DFT results

[OFR2] V5W3 (P4/mmm): average volume per atom = 14.0 Å3/atom
[DFT-LDA] tetragonal TlLiHgTe2 (I-4m2): heat of formation = -0.42 eV per atom
[PBEsol+DMFT] MnPd2Al4 (R-3m): largest lasting magnetic moment of any d shell in the paramagnetic regime = 2.075 μ_B, maximum equal-time d-shell moment = 2.642 μ_B
[PET-OMAD-S+D3(BJ) (machine-learned potential)] monoclinic C2H9N11O8 (C2/c) (remark: without LO-TO splitting): maximum zone-center phonon frequency (no LO-TO splitting) = 3457 1/cm